r2SCAN+rVV10 run on SrBr2(001) with a KF(100) overlayer finished: interface separation energy = 0.361 J m-2, minimum distance across the interface d_min = 2.34 Å, interface dipole Δ = -1.84 eV
r2SCAN+rVV10 with HSE06 band edges run on Si(110)/AlP(110) heterointerface finished: valence-band edge of Si above that of AlP = 1.13 eV, conduction-band edge of Si above that of AlP = -0.0187 eV [lab value: the interface of AlP with Si: valence band offset = 1.35 eV (Si's edge is the higher)]
DFT (r2SCAN) run on Ta12Ni11B10 in P-6m2, (20-21) facet, spin-unpolarized finished: surface energy σ = 2.62 J m-2
r2SCAN+rVV10 run on Ca4As2O(001) with a rhombohedral MoS2(0001) overlayer finished: interface separation energy = 0.529 J m-2, minimum distance across the interface d_min = 2.95 Å, interface dipole Δ = 1.02 eV
r2SCAN+rVV10 run on Fm-3m YSb(100) on Fm-3m SrS(100) (remark: this method failed a lab check: work of separation) finished: interface separation energy = 1.13 J m-2
r2SCAN+rVV10 run on SiC(111)B [F-43m] with an AlGaN2(010) [wurtzite (10-10)] overlayer finished: minimum distance across the interface d_min = 1.63 Å
r2SCAN+rVV10 run on hexagonal CdS(10-10) with a SrMg2As2(10-11) overlayer finished: interface separation energy = 0.710 J m-2, minimum distance across the interface d_min = 2.47 Å, interface dipole Δ = -1.63 eV
HSE06 + SOC run on GaAs/Zn0.625Mg0.375Se on GaAs(110) (remark: this method failed a lab check: barrier for electrons) finished: conduction-band edge of Zn0.625Mg0.375Se above that of GaAs = 0.155 eV
DFT (r2SCAN) run on InP(001) contacted by Au finished: areal energy density of the interface = 0.389 J m-2
r2SCAN+rVV10 with HSE06 band edges run on TiSe2(0001) contact on ZnTe(100), coincidence cell 2 (remark: this method failed a lab check: a barrier's change between two metals on one substrate) finished: n-type Schottky barrier = 2.13 eV, p-type Schottky barrier = -0.100 eV
r2SCAN+rVV10 with HSE06 band edges run on V(110)/Al2O3(100) (β-gallia type) finished: n-type Schottky barrier = 2.01 eV
DFT-PBEsol run on Y3NiRh2Al3 in P-62m, (10-10) facet, spin-unpolarized finished: WF = 3.18 eV
r2SCAN+rVV10 run on Ca(111)/TaN-terminated ε-Fe2N-type Ta2N(11−21) finished: work of interfacial separation per unit area = 2.07 J m-2, adhesion energy Wad (capped at twice the metal's surface energy) = 1.12 J m-2, contact angle θ = 0 deg, interfacial spacing d = 2.57 Å
r2SCAN+rVV10 with HSE06 band edges run on Cr2AlC(0001) contact on InSe(0001) [P6_3/mmc] (remark: this method failed a lab check: a barrier's change between two metals on one substrate) finished: n-type Schottky barrier = 0.770 eV, p-type Schottky barrier = 0.352 eV
r2SCAN+rVV10 run on Fm-3m SrF2(110) on F-43m SiGe(110) finished: interface separation energy = 0.800 J m-2, minimum distance across the interface d_min = 1.79 Å, interface dipole Δ = -3.87 eV
r2SCAN+rVV10 with HSE06 band edges run on LiI(100)/InP(100) heterointerface finished: valence-band edge of LiI above that of InP = -1.06 eV, conduction-band edge of LiI above that of InP = 2.52 eV
DFT (r2SCAN) run on NaLiSrSiO4 in I-4 finished: net spin moment = 0.00 μB/atom
r2SCAN+rVV10 with HSE06 band edges run on PbI2(0001)/Sb2S3(100) heterointerface finished: valence-band edge of PbI2 above that of Sb2S3 = -0.738 eV, conduction-band edge of PbI2 above that of Sb2S3 = -0.324 eV
DFT (r2SCAN) run on CrB in Cmcm finished: net spin moment = 0.00 μB/atom
r2SCAN+rVV10 with HSE06 band edges run on Xe(111)/RbLaSe2(0001) heterointerface finished: valence-band edge of Xe above that of RbLaSe2 = -5.26 eV, conduction-band edge of Xe above that of RbLaSe2 = -1.16 eV
r2SCAN+rVV10 with HSE06 band edges run on CaS(100)/K2MgH4(001) heterointerface finished: valence-band edge of CaS above that of K2MgH4 = 0.286 eV, conduction-band edge of CaS above that of K2MgH4 = -0.922 eV
r2SCAN+rVV10 run on Lu2O3(100) with a SrO(100) overlayer finished: interface separation energy = 1.34 J m-2, minimum distance across the interface d_min = 2.06 Å, interface dipole Δ = -0.237 eV
r2SCAN+rVV10 run on Hf3AlN(001) with an YPd3(110) overlayer finished: interface separation energy = 4.24 J m-2, minimum distance across the interface d_min = 2.43 Å, junction contact potential = 0.513 eV
r2SCAN+rVV10 run on W(110)/Hf-terminated orthorhombic perovskite-type SrHfO3(101) (remark: this method failed a lab check: a work of adhesion's change between two substrates) finished: work of interfacial separation per unit area = 1.93 J m-2, adhesion energy Wad (capped at twice the metal's surface energy) = 1.93 J m-2, contact angle θ = 120 deg